Relaxed structures from a DFT study of interstitial O near the interface of SiO2 on 4H-SiC(1-100)

They can include metastable forms and reference structures, such as a clean host or a free molecule. Learned potentials proposed many of the starting structures, and made any amorphous part.

A periodic cell (C80H4O70Si112, charge -1, net moment 1 μB), relaxed in r2SCAN:
266
Lattice="12.3112 0 0 0 10.0772 0 -0.1149 0.7693 25.09" pbc="T T T"
C 4.58 7.185 0.117
Si 7.615 5.157 0.172
Si 4.514 5.271 0.155
C 7.751 7.064 0.179
C 1.475 7.18 0.22
H 3.027 10.032 0.163
Si 10.742 5.138 0.342
Si 1.466 5.289 0.305
C 10.737 7.03 0.352
C 6.06 4.562 1.022
Si 6.136 7.762 1.012
Si 6.086 2.678 1.12
Si 3.017 2.778 1.121
C 9.144 4.533 1.111
Si 3.039 7.76 1.117
C 6.158 9.643 1.144
Si 12.287 2.65 1.158
Si 9.178 2.689 1.215
C 12.291 4.536 1.17
C 3.023 4.673 1.171
Si 9.21 7.752 1.175
Si 12.271 7.76 1.179
C 3.034 9.628 1.185
C 9.192 9.646 1.165
C 12.227 9.638 1.185
Si 1.493 0.192 2.04
Si 4.585 0.194 2.016
C 1.52 2.088 2.029
C 4.543 2.094 1.994
C 7.625 2.062 2.041
Si 7.663 0.174 2.077
Si 10.718 0.185 2.096
C 10.735 2.081 2.066
Si 6.087 5.2 2.844
C 6.101 7.1 2.782
Si 9.165 5.204 2.905
Si 12.267 5.209 2.949
Si 3.028 5.251 2.94
C 3.027 7.137 2.9
C 9.2 7.104 2.92
C 12.269 7.109 2.936
C 7.618 4.542 3.743
Si 7.616 7.734 3.697
Si 1.503 2.713 3.82
Si 4.564 2.702 3.795
Si 7.642 2.676 3.803
Si 10.731 2.713 3.834
C 1.497 4.604 3.84
C 4.568 4.595 3.792
C 10.712 4.599 3.812
Si 4.573 7.741 3.773
Si 10.729 7.74 3.842
Si 1.492 7.751 3.829
C 1.495 9.639 3.816
C 4.588 9.631 3.794
C 7.674 9.614 3.839
C 10.736 9.629 3.853
Si 3.042 0.181 4.7
Si 6.122 0.169 4.702
Si 12.286 0.199 4.731
C 3.036 2.08 4.699
C 6.104 2.064 4.681
C 9.192 2.093 4.709
C 12.273 2.098 4.714
Si 9.211 0.191 4.751
C 7.348 6.966 5.334
Si 7.583 5.139 5.52
Si 1.486 5.247 5.621
Si 4.555 5.225 5.579
Si 10.716 5.253 5.598
C 1.479 7.136 5.614
C 4.496 7.117 5.561
C 10.771 7.124 5.597
O 8.062 7.551 6.409
Si 6.046 7.721 6.432
Si 3.037 2.706 6.477
Si 6.108 2.682 6.461
Si 9.205 2.725 6.498
Si 12.276 2.735 6.496
C 3.032 4.594 6.496
C 6.079 4.551 6.46
C 9.168 4.642 6.472
C 12.255 4.619 6.503
Si 3.014 7.746 6.482
Si 12.26 7.784 6.541
C 3.048 9.634 6.481
C 6.134 9.614 6.465
C 0.003 9.672 6.501
C 9.287 9.771 6.535
Si 9.602 7.949 6.779
C 4.58 2.061 7.332
Si 10.805 0.231 7.431
C 1.498 2.097 7.371
C 7.656 2.088 7.356
C 10.766 2.142 7.419
Si 4.597 10.245 7.35
Si 1.523 10.282 7.38
Si 7.691 10.265 7.359
Si 6.127 5.22 8.223
C 6.148 7.105 8.225
Si -0.039 5.244 8.297
Si 3.058 5.228 8.283
Si 9.225 5.269 8.281
C 0.003 7.127 8.325
C 3.07 7.123 8.275
C 9.318 7.131 8.446
Si 1.501 2.711 9.141
Si 4.602 2.703 9.081
Si 7.672 2.72 9.12
C 7.664 4.608 9.098
Si 4.639 7.727 9.135
Si 7.705 7.749 9.148
C 4.613 9.613 9.125
C 7.7 9.638 9.142
Si 10.769 2.742 9.202
C 1.502 4.596 9.164
C 4.614 4.591 9.167
C 10.743 4.624 9.233
Si 1.54 7.754 9.172
C 1.521 9.644 9.17
C 10.796 9.678 9.222
Si 10.809 7.785 9.263
C 3.067 2.051 9.926
C 6.121 2.074 9.962
C 9.206 2.096 10.028
Si 3.082 10.231 10.016
Si 6.148 10.265 9.99
C 0.007 2.12 10.132
Si 0.003 10.297 10.114
Si 9.238 10.288 10.056
Si 7.662 5.25 10.844
Si 1.502 5.248 10.929
C 4.681 7.117 10.932
Si 4.663 5.224 10.978
Si 10.739 5.284 11.041
C 1.543 7.139 10.957
C 7.694 7.146 10.952
C 10.762 7.171 11.077
Si 3.055 2.706 11.619
Si 6.085 2.682 11.711
Si 9.224 2.701 11.797
C 3.053 4.593 11.755
C 9.137 4.578 11.784
Si 3.135 7.702 11.788
Si 6.19 7.808 11.835
C 3.096 9.574 11.809
C 6.156 9.682 11.766
Si 0.005 2.771 11.944
C 6.222 4.555 11.86
Si 0.011 7.78 11.864
Si 9.196 7.827 11.894
C 0.009 9.643 11.913
C 9.235 9.705 11.853
C -0.022 4.666 11.952
C 4.536 2.095 12.598
C 7.619 2.126 12.638
C 1.633 2.061 12.665
C 10.749 2.102 12.727
Si 1.592 10.237 12.702
Si 4.614 10.282 12.656
Si 7.663 10.337 12.679
Si 10.777 10.306 12.797
O 8.707 4.955 13.158
O 3.309 6.925 13.246
O 0.015 7.126 13.374
Si 7.163 4.456 13.521
Si 3.018 5.333 13.461
O 6.38 7.505 13.474
O 8.978 7.575 13.532
Si 0.122 5.519 13.635
H 10.672 2.493 13.752
O 7.318 2.845 13.893
O 2.15 2.525 13.969
Si 3.794 2.774 14.13
H 4.652 9.831 14.064
O 1.598 5.23 14.223
O 1.74 9.742 14.242
O 7.611 9.732 14.202
O 4.036 4.401 14.337
Si 7.653 8.102 14.341
O 10.826 9.839 14.377
O 11.403 5.106 14.813
O 6.661 5.128 14.871
O 4.226 2.074 15.499
O 2.797 7.752 15.742
Si 1.764 9.011 15.672
O 7.645 7.816 15.938
Si 11.188 9.414 15.898
O 0.241 8.531 15.979
Si 11.34 4.693 16.37
Si 6.114 5.167 16.384
O 11.021 3.106 16.455
O 5.08 6.416 16.461
O 9.958 8.671 16.61
O 11.505 0.619 16.815
Si 3.991 7.534 16.829
O 2.283 10.102 16.771
Si 4.206 2.84 16.923
O 5.49 3.794 16.975
O 2.957 3.855 17.088
O 0.452 4.936 17.148
O 10.128 5.463 17.095
O 4.63 9.031 17.105
Si 8.504 8.352 17.239
O 7.421 5.276 17.283
Si 11.693 2.042 17.472
O 0.933 2.425 17.719
Si 3.594 10.155 17.733
Si 1.537 3.927 17.834
O 4.178 1.578 17.949
Si 8.803 5.54 18.021
O 7.77 9.641 17.955
O 3.245 7.106 18.21
O 8.678 7.15 18.354
O 11.022 2.159 18.93
O 8.904 4.367 19.157
O 3.193 9.595 19.205
O 1.818 4.331 19.372
Si 8.017 10.205 19.49
Si 3.337 8.011 19.554
O 9.593 9.8 19.603
O 7.886 1.788 19.771
O 4.826 7.762 20.122
Si 8.558 3.246 20.314
O 11.7 8.159 20.316
Si 11.275 2.16 20.531
O 2.09 7.596 20.468
O 7.013 9.316 20.463
Si 10.676 9.371 20.723
Si 1.202 4.338 20.866
O 0.193 3.083 21.008
O 0.382 5.736 21.043
O 11.541 10.715 21.029
O 9.897 2.78 21.107
Si 0.608 7.343 21.056
Si 6.11 8.063 21.054
O 6.937 6.673 21.221
O 7.77 4.173 21.424
O 2.428 4.137 21.935
O 9.677 8.962 21.916
Si 7.799 5.643 22.148
O 9.244 6.414 22.323
O 5.472 8.334 22.506
O 0.601 7.904 22.555
Si 9.378 7.88 23.048
O 2.914 8.971 23.083
Si 2.726 4.499 23.487
Si 1.389 8.793 23.634
Si 4.45 8.923 23.591
O 4.077 5.409 23.733
O 7.306 5.463 23.692
O 0.755 10.308 23.672
O 4.957 10.485 23.716
O 7.638 0.891 23.847
O 10.486 0.866 23.874
O 1.439 5.416 23.892
O 7.995 8.226 23.871
H 10.692 5.488 24.022
O 10.654 8.117 24.022
Si 6.16 1.106 24.544
Si 11.972 1.038 24.562
Si 9.063 1.2 24.593
O 2.842 3.253 24.559
O 5.942 2.716 24.726
O -0.104 2.657 24.761
O 9.076 2.822 24.798

A periodic cell (C80H4O70Si112, charge -2), relaxed in r2SCAN:
266
Lattice="12.3112 0 0 0 10.0772 0 -0.1149 0.7693 25.09" pbc="T T T"
C 4.584 7.187 0.121
Si 7.617 5.158 0.177
Si 4.516 5.273 0.16
C 7.753 7.065 0.178
C 1.479 7.181 0.219
H 3.032 10.032 0.161
Si 10.743 5.14 0.345
Si 1.466 5.29 0.308
C 10.74 7.032 0.352
C 6.061 4.564 1.022
Si 6.141 7.764 1.021
Si 6.088 2.679 1.123
Si 3.018 2.778 1.125
C 9.145 4.534 1.109
Si 3.04 7.762 1.126
C 6.158 9.645 1.141
Si 12.287 2.649 1.158
Si 9.18 2.689 1.215
C 12.292 4.536 1.168
C 3.024 4.674 1.17
Si 9.212 7.754 1.177
Si 12.274 7.761 1.185
C 3.037 9.63 1.183
C 9.194 9.647 1.161
C 12.229 9.639 1.182
Si 1.495 0.19 2.042
Si 4.586 0.195 2.02
C 1.521 2.087 2.027
C 4.545 2.095 1.994
C 7.626 2.064 2.038
Si 7.664 0.174 2.078
Si 10.72 0.184 2.099
C 10.736 2.078 2.06
C 6.107 7.102 2.79
Si 6.089 5.204 2.852
Si 9.167 5.206 2.908
Si 3.027 5.253 2.945
C 3.029 7.138 2.904
C 9.202 7.105 2.914
C 12.271 7.11 2.933
Si 12.265 5.212 2.954
C 7.618 4.545 3.743
Si 7.627 7.738 3.708
Si 1.501 2.715 3.824
Si 4.564 2.703 3.799
Si 7.645 2.679 3.805
Si 10.73 2.713 3.83
C 1.497 4.606 3.839
C 4.568 4.595 3.792
C 10.711 4.593 3.805
Si 4.576 7.742 3.78
Si 10.729 7.736 3.848
Si 1.489 7.751 3.841
C 1.497 9.639 3.811
C 4.589 9.633 3.794
C 7.672 9.617 3.831
C 10.736 9.63 3.851
Si -0.021 0.202 4.731
Si 3.038 0.181 4.704
Si 6.127 0.169 4.704
C 3.036 2.081 4.698
C 6.106 2.065 4.68
C 9.193 2.096 4.701
C 12.271 2.1 4.707
Si 9.204 0.195 4.75
C 7.376 6.975 5.351
Si 7.592 5.145 5.525
Si 4.557 5.228 5.581
Si 1.48 5.256 5.625
Si 10.715 5.252 5.596
C 1.467 7.142 5.624
C 4.505 7.119 5.565
C 10.765 7.106 5.576
O 8.091 7.531 6.446
Si 6.061 7.721 6.439
Si 3.035 2.707 6.478
Si 6.111 2.684 6.463
Si 9.21 2.715 6.499
Si 12.269 2.727 6.498
C 3.032 4.595 6.494
C 6.081 4.555 6.459
C 9.17 4.633 6.472
C 12.254 4.612 6.502
Si 3.008 7.745 6.482
C 3.051 9.633 6.482
C 6.133 9.613 6.465
C 0.019 9.686 6.487
C 9.258 9.786 6.515
Si 12.199 7.809 6.571
Si 9.657 7.973 6.814
C 4.58 2.06 7.33
Si 4.597 10.239 7.349
Si 7.689 10.267 7.35
C 1.5 2.098 7.371
C 7.652 2.09 7.356
C 10.765 2.119 7.416
Si 10.798 10.242 7.422
Si 1.523 10.284 7.371
Si 6.128 5.218 8.223
C 6.147 7.102 8.232
Si 3.055 5.228 8.282
Si 12.271 5.24 8.295
Si 9.223 5.266 8.283
C 0.012 7.112 8.336
C 3.07 7.121 8.276
C 9.303 7.108 8.473
Si 1.501 2.709 9.138
Si 4.602 2.7 9.079
Si 7.668 2.716 9.117
C 7.659 4.599 9.098
Si 4.637 7.726 9.132
Si 7.707 7.742 9.149
C 4.611 9.611 9.126
C 7.699 9.636 9.14
Si 10.768 2.731 9.19
C 1.504 4.591 9.164
C 4.612 4.589 9.167
C 10.744 4.614 9.232
Si 1.537 7.749 9.169
Si 10.806 7.796 9.224
C 1.519 9.642 9.169
C 10.793 9.683 9.236
C 3.067 2.047 9.925
C 6.118 2.069 9.963
C 9.202 2.094 10.027
Si 3.08 10.227 10.012
Si 6.148 10.261 9.987
C 0.008 2.119 10.13
Si -0.003 10.296 10.113
Si 9.238 10.287 10.055
Si 7.663 5.251 10.838
Si 1.499 5.247 10.923
C 4.678 7.115 10.935
Si 4.662 5.222 10.975
Si 10.736 5.287 11.031
C 1.542 7.137 10.959
C 7.688 7.145 10.961
C 10.76 7.17 11.075
Si 3.052 2.703 11.614
Si 6.083 2.679 11.707
Si 9.221 2.7 11.79
C 3.052 4.589 11.755
C 9.136 4.576 11.78
Si 3.13 7.699 11.788
Si 6.187 7.806 11.836
C 3.094 9.571 11.811
C 6.153 9.68 11.768
Si 0.003 2.769 11.935
C 6.22 4.553 11.86
C -0.024 4.663 11.95
Si 0.005 7.776 11.857
Si 9.197 7.822 11.89
C 0.008 9.639 11.916
C 9.229 9.701 11.857
C 4.535 2.093 12.597
C 7.617 2.123 12.637
C 1.631 2.058 12.662
C 10.747 2.1 12.722
Si 1.589 10.234 12.696
Si 4.612 10.28 12.651
Si 7.661 10.334 12.677
Si 10.774 10.304 12.787
O 8.707 4.952 13.159
O 3.306 6.922 13.25
O 0.018 7.125 13.375
Si 7.163 4.453 13.512
Si 3.014 5.33 13.457
O 6.372 7.507 13.483
O 8.976 7.574 13.537
Si 0.122 5.517 13.625
H 10.67 2.491 13.746
O 7.318 2.844 13.895
O 2.147 2.521 13.97
Si 3.79 2.772 14.123
H 4.648 9.834 14.063
O 1.595 5.226 14.224
O 7.607 9.735 14.206
O 1.739 9.751 14.245
O 4.031 4.399 14.342
Si 7.651 8.104 14.337
O 10.825 9.848 14.379
O 11.405 5.108 14.812
O 6.664 5.124 14.87
O 4.219 2.074 15.498
O 2.795 7.755 15.745
Si 1.762 9.014 15.668
O 7.643 7.818 15.939
Si 11.186 9.418 15.893
O 0.24 8.535 15.983
Si 11.34 4.695 16.365
Si 6.113 5.167 16.377
O 11.021 3.107 16.456
O 5.08 6.418 16.46
O 9.96 8.674 16.613
O 11.502 0.618 16.823
Si 3.991 7.536 16.824
O 2.28 10.102 16.774
Si 4.203 2.843 16.917
O 5.487 3.797 16.975
O 2.955 3.859 17.093
O 10.125 5.461 17.093
O 4.631 9.034 17.103
O 0.448 4.936 17.154
Si 8.504 8.353 17.235
O 7.415 5.277 17.286
Si 11.693 2.043 17.472
O 0.934 2.426 17.72
Si 3.594 10.158 17.729
Si 1.534 3.929 17.836
O 4.177 1.582 17.947
Si 8.8 5.541 18.017
O 7.772 9.642 17.957
O 3.249 7.11 18.209
O 8.678 7.151 18.352
O 11.024 2.166 18.932
O 8.903 4.367 19.154
O 3.198 9.599 19.204
O 1.817 4.331 19.374
Si 8.019 10.205 19.492
Si 3.341 8.014 19.552
O 9.597 9.804 19.604
O 7.887 1.789 19.771
O 4.831 7.766 20.117
Si 8.558 3.249 20.314
O 11.706 8.165 20.314
Si 11.276 2.165 20.533
O 2.094 7.598 20.465
O 7.016 9.317 20.465
Si 10.679 9.374 20.725
Si 1.204 4.343 20.87
O 0.193 3.089 21.011
O 0.384 5.741 21.041
O 11.543 10.72 21.027
O 9.897 2.784 21.106
Si 0.613 7.349 21.058
Si 6.111 8.064 21.059
O 6.936 6.673 21.219
O 7.769 4.176 21.421
O 2.43 4.143 21.937
O 9.679 8.96 21.913
Si 7.8 5.646 22.152
O 9.245 6.417 22.314
O 5.467 8.333 22.506
O 0.607 7.91 22.554
Si 9.38 7.88 23.05
O 2.917 8.974 23.083
Si 2.728 4.505 23.493
Si 1.393 8.796 23.642
Si 4.452 8.924 23.6
O 4.079 5.415 23.732
O 7.309 5.465 23.692
O 0.754 10.309 23.668
O 4.963 10.486 23.71
O 7.641 0.893 23.845
O 10.488 0.869 23.869
O 1.44 5.421 23.89
O 7.994 8.221 23.863
H 10.691 5.495 24.023
O 10.657 8.117 24.018
Si 6.163 1.107 24.547
Si 11.972 1.038 24.566
Si 9.066 1.201 24.595
O 2.845 3.256 24.558
O 5.943 2.717 24.724
O -0.1 2.658 24.756
O 9.076 2.825 24.794

A periodic cell (C80H4O70Si112), relaxed in r2SCAN:
266
Lattice="12.3112 0 0 0 10.0772 0 -0.1149 0.7693 25.09" pbc="T T T"
C 4.608 7.196 0.149
Si 7.626 5.17 0.18
Si 4.532 5.283 0.164
C 7.764 7.075 0.2
C 1.494 7.19 0.234
H 3.042 10.039 0.171
Si 10.755 5.149 0.343
Si 1.485 5.3 0.305
C 10.747 7.041 0.369
C 6.076 4.579 1.042
Si 6.165 7.776 1.049
Si 6.098 2.693 1.127
Si 3.033 2.791 1.119
C 9.157 4.543 1.12
Si 3.06 7.771 1.125
Si 9.189 2.698 1.216
Si 12.303 2.659 1.15
C -0.004 4.546 1.168
C 3.039 4.684 1.178
Si 9.218 7.762 1.194
Si 12.286 7.77 1.179
C 3.05 9.639 1.194
C 12.243 9.647 1.185
C 6.173 9.657 1.158
C 9.2 9.655 1.176
Si 1.506 0.204 2.038
Si 4.599 0.21 2.021
C 1.533 2.097 2.028
C 4.556 2.109 2.001
Si 7.671 0.181 2.091
Si 10.734 0.191 2.087
C 7.635 2.075 2.051
C 10.752 2.087 2.061
C 6.151 7.127 2.846
Si 6.105 5.226 2.861
Si 9.18 5.213 2.907
Si 12.292 5.221 2.939
Si 3.048 5.262 2.941
C 3.055 7.15 2.915
C 9.209 7.11 2.945
C 12.285 7.121 2.943
Si 1.517 2.718 3.813
Si 4.574 2.719 3.796
Si 7.643 2.715 3.796
Si 10.755 2.734 3.812
C 1.514 4.609 3.837
C 4.584 4.611 3.8
C 7.633 4.574 3.761
C 10.741 4.606 3.797
Si 7.67 7.719 3.824
Si 10.737 7.742 3.839
Si 1.515 7.762 3.823
Si 4.606 7.763 3.781
C 1.505 9.649 3.82
C 4.603 9.651 3.802
C 7.69 9.628 3.87
C 10.74 9.637 3.854
Si 3.055 0.193 4.697
Si 6.132 0.199 4.713
Si 12.286 0.199 4.723
Si 9.225 0.311 4.678
C 3.046 2.09 4.699
C 6.116 2.092 4.691
C 12.282 2.098 4.71
C 9.204 2.172 4.678
Si 7.599 5.133 5.548
C 7.595 6.954 5.539
Si 1.509 5.242 5.613
Si 4.577 5.242 5.579
Si 10.763 5.193 5.58
C 1.506 7.135 5.607
C 4.593 7.139 5.571
C 10.758 7.081 5.604
Si -0.021 2.728 6.486
Si 3.039 2.711 6.474
Si 6.089 2.72 6.468
Si 9.195 2.726 6.497
C -0.029 4.604 6.499
C 3.046 4.604 6.494
C 6.08 4.578 6.469
C 9.198 4.61 6.485
Si 9.161 7.288 6.5
Si 6.15 7.743 6.465
Si 12.273 7.748 6.513
Si 3.058 7.751 6.481
C -0.021 9.64 6.501
C 3.051 9.636 6.477
C 6.142 9.656 6.48
C 9.258 10.086 6.498
O 8.682 8.808 6.582
C 4.571 2.075 7.336
Si 7.649 0.314 7.385
Si 10.817 0.279 7.43
C 1.498 2.082 7.363
C 7.613 2.182 7.382
C 10.772 2.154 7.411
Si 1.52 10.264 7.377
Si 4.591 10.261 7.352
Si 6.121 5.225 8.236
C 6.153 7.119 8.239
Si 3.055 5.226 8.284
Si 9.212 5.159 8.324
Si 12.266 5.224 8.29
C 9.227 7.004 8.331
C -0.032 7.117 8.292
C 3.066 7.121 8.27
Si 1.489 2.696 9.136
Si 4.59 2.705 9.089
Si 7.643 2.728 9.15
C 7.639 4.593 9.13
Si 4.629 7.735 9.142
Si 7.689 7.747 9.138
C 4.602 9.617 9.123
C 7.698 9.648 9.127
Si 10.765 2.718 9.21
C 1.492 4.588 9.157
C 4.608 4.596 9.173
C 10.748 4.587 9.241
Si 1.521 7.743 9.158
Si 10.734 7.733 9.183
C 1.509 9.629 9.159
C 10.758 9.634 9.173
C 3.052 2.047 9.925
C 6.101 2.068 9.977
C 9.195 2.088 10.025
Si 3.067 10.227 10.015
Si 6.138 10.262 9.996
Si 9.219 10.282 10.046
C -0.008 2.088 10.122
Si -0.016 10.262 10.095
Si 1.487 5.236 10.927
Si 7.645 5.25 10.865
C 1.523 7.127 10.938
C 4.669 7.115 10.931
C 7.683 7.147 10.938
Si 4.649 5.222 10.989
Si 10.724 5.262 11.039
C 10.719 7.155 11.002
Si 3.038 2.7 11.623
Si 6.065 2.678 11.727
Si 9.21 2.69 11.802
C 3.036 4.588 11.754
C 9.122 4.568 11.79
Si 3.116 7.698 11.781
Si -0.024 7.764 11.82
Si 6.178 7.805 11.835
C 3.079 9.569 11.8
C 6.144 9.677 11.765
C 9.226 9.699 11.839
Si -0.011 2.753 11.94
C -0.039 4.65 11.941
C 6.206 4.554 11.873
Si 9.179 7.823 11.878
C -0.014 9.625 11.892
C 4.516 2.09 12.604
C 7.605 2.118 12.64
C 1.614 2.049 12.662
C 10.736 2.089 12.725
Si 1.573 10.221 12.697
Si 4.597 10.276 12.659
Si 7.653 10.329 12.678
Si 10.764 10.293 12.797
O 8.697 4.944 13.164
O 3.288 6.926 13.237
O 12.248 7.106 13.323
Si 7.153 4.448 13.537
Si 2.995 5.335 13.462
O 6.385 7.492 13.465
O 8.977 7.564 13.511
Si 0.087 5.508 13.627
H 10.665 2.479 13.751
O 7.309 2.834 13.896
O 2.123 2.521 13.964
Si 3.767 2.772 14.138
H 4.636 9.815 14.062
O 1.569 5.248 14.209
O 1.725 9.716 14.228
O 7.613 9.718 14.194
O 4.008 4.4 14.336
Si 7.657 8.088 14.34
O 10.821 9.825 14.369
O 11.38 5.09 14.806
O 6.65 5.122 14.88
O 4.204 2.072 15.502
O 2.792 7.74 15.746
Si 1.758 8.997 15.671
O 7.649 7.807 15.934
Si 11.185 9.407 15.897
O 0.233 8.515 15.966
Si 11.328 4.684 16.371
Si 6.106 5.162 16.398
O 11.014 3.097 16.457
O 5.074 6.412 16.464
O 9.953 8.67 16.606
O 11.514 0.614 16.804
Si 3.985 7.528 16.838
O 2.275 10.097 16.759
Si 4.194 2.838 16.93
O 5.483 3.784 16.974
O 2.951 3.862 17.089
O 0.444 4.934 17.137
O 10.117 5.457 17.09
O 4.62 9.028 17.105
Si 8.502 8.349 17.243
O 7.413 5.272 17.293
Si 11.694 2.035 17.472
O 0.934 2.426 17.713
Si 3.58 10.15 17.732
Si 1.529 3.931 17.834
O 4.162 1.574 17.949
Si 8.798 5.537 18.026
O 7.771 9.639 17.958
O 3.246 7.101 18.222
O 8.676 7.147 18.355
O 11.029 2.147 18.934
O 8.904 4.367 19.164
O 3.176 9.592 19.202
O 1.807 4.34 19.37
Si 8.019 10.205 19.494
Si 3.33 8.011 19.563
O 9.594 9.793 19.61
O 7.891 1.788 19.78
O 4.817 7.774 20.144
Si 8.564 3.246 20.322
O 11.693 8.155 20.341
Si 11.282 2.159 20.535
O 2.086 7.596 20.48
O 7.014 9.317 20.467
Si 10.673 9.374 20.735
Si 1.204 4.34 20.869
O 0.203 3.079 21.016
O 11.542 10.715 21.041
O 9.906 2.783 21.11
O 0.382 5.734 21.064
Si 0.606 7.341 21.072
Si 6.112 8.067 21.062
O 6.937 6.675 21.229
O 7.783 4.177 21.439
O 2.439 4.147 21.936
O 9.673 8.981 21.936
Si 7.802 5.648 22.156
O 9.242 6.429 22.345
O 5.494 8.339 22.526
O 0.611 7.903 22.575
Si 9.375 7.897 23.062
O 2.937 8.963 23.106
Si 2.744 4.512 23.483
Si 1.406 8.796 23.64
Si 4.475 8.928 23.608
O 4.095 5.424 23.744
O 7.31 5.473 23.706
O 0.775 10.313 23.678
O 4.966 10.494 23.736
O 7.648 0.9 23.856
O 10.499 0.874 23.885
O 1.46 5.428 23.896
O 7.998 8.246 23.898
H 10.7 5.5 24.024
O 10.651 8.134 24.041
Si 11.989 1.046 24.557
Si 6.173 1.118 24.552
Si 9.073 1.207 24.595
O 2.86 3.267 24.562
O 5.954 2.728 24.737
O -0.086 2.665 24.758
O 9.085 2.83 24.804
